Computed values

When In3Ni2 (space group P-3m1) is calculated with PBEsol+DMFT, the long-time d-shell moment in the paramagnet (maximum over sites) is 0.038 μB and the largest instantaneous d-shell magnetic moment is 0.953 μB.

When the SnGaMn (001) surface (space group I4/mmm) (18.3 Å thin film) is calculated with HSE06 hybrid DFT, the calculated band-gap energy is 0.0 eV.